Calculated properties

Task: estimate the PET-MAD-S 1.6 (machine-learned potential) result for PbCdSSe (P3m1).
Answer: lowest optical phonon at the zone centre (negative if imaginary) 41.90 cm⁻¹

Q: What does MACE-MPA-0 (machine-learned potential) give for ordered Ta₀.₅Nb₀.₅P (P-6m2)?
A: The lowest optical phonon at the zone centre (negative if imaginary) is 109.3 cm⁻¹.

Q: What does PET-OMat-S+D3(BJ) (machine-learned potential) give for ordered GaTe₀.₅Se₀.₅ (P3m1)?
A: The lowest optical phonon at the zone centre (negative if imaginary) is 20.00 cm⁻¹.

Task: estimate the DFT (PBEsol) result for IrCuAl₂ (P4/mmm).
Answer: lowest optical phonon at the zone centre (negative if imaginary) 122.8 cm⁻¹

Q: What does MACE-MPA-0 (machine-learned potential) give for PdNi3GeSi (P21/m)?
A: The lowest optical phonon at the zone centre (negative if imaginary) is 80.33 cm⁻¹.

Task: estimate the DFT (PBEsol) result for PtNiAl₃ (P3m1).
Answer: lowest optical phonon at the zone centre (negative if imaginary) 149.5 cm⁻¹

Q: What does DFT (PBE) give for CaSc2CO2 (I4/mmm)?
A: The lowest optical phonon at the zone centre (negative if imaginary) is 116.0 cm⁻¹.

Task: estimate the DFT (PBE) result for In₃Al₂As₂Sb₃ (R3m).
Answer: lowest optical phonon at the zone centre (negative if imaginary) 27.15 cm⁻¹